[r²SCAN] Cr3FeW2 in #166: field gradient Vzz (Fe) = -2.74 ×10²¹ V/m², field gradient's asymmetry (Fe) = 0.00
[r²SCAN] Ca8NiPd2 in #8: field gradient Vzz (Ni) = 1.08 ×10²¹ V/m², field gradient's asymmetry (Ni) = 0.72, quadrupole coupling size (Ni) = 4.25 MHz, highest NQR line (Ni) = 2.30 MHz, field gradient Vzz (Pd) = -7.49 ×10²¹ V/m², field gradient's asymmetry (Pd) = 0.39
[r²SCAN+rVV10] C15H13NO2 in P-1: field gradient Vzz (N) = -2.39 ×10²¹ V/m², field gradient's asymmetry (N) = 0.20, quadrupole coupling size (N) = 1.18 MHz, highest NQR line (N) = 0.944 MHz
[r²SCAN+rVV10] KSeCN in P21/c: field gradient Vzz (N) = -5.41 ×10²¹ V/m², field gradient's asymmetry (N) = 0.09, quadrupole coupling size (N) = 2.68 MHz, highest NQR line (N) = 2.06 MHz, field gradient Vzz (Se) = 57.5 ×10²¹ V/m², field gradient's asymmetry (Se) = 0.05
[r²SCAN] GaNaO5Te in #15: field gradient Vzz (Na) = 1.75 ×10²¹ V/m², field gradient's asymmetry (Na) = 0.21, quadrupole coupling size (Na) = 4.39 MHz, highest NQR line (Na) = 2.21 MHz, field gradient Vzz (Ga) = -2.60 ×10²¹ V/m², field gradient's asymmetry (Ga) = 0.64
[r²SCAN] HfMo3Ta2 in #123: field gradient Vzz (Hf) = -2.68 ×10²¹ V/m², field gradient's asymmetry (Hf) = 0.00, quadrupole coupling size (Hf) = 218 MHz, highest NQR line (Hf) = 46.8 MHz
[r²SCAN] BaB2O4 (barium metaborate) in #74: field gradient Vzz (Ba) = -2.59 ×10²¹ V/m², field gradient's asymmetry (Ba) = 0.42, quadrupole coupling size (Ba) = 14.8 MHz, highest NQR line (Ba) = 7.60 MHz, field gradient Vzz (B) = 0.38 ×10²¹ V/m², field gradient's asymmetry (B) = 0.03
[r²SCAN] Mg2Pd2Zn3 in #12: field gradient Vzz (Mg) = -1.19 ×10²¹ V/m², field gradient's asymmetry (Mg) = 0.53, quadrupole coupling size (Mg) = 5.74 MHz, highest NQR line (Mg) = 1.64 MHz, field gradient Vzz (Pd) = 6.27 ×10²¹ V/m², field gradient's asymmetry (Pd) = 0.43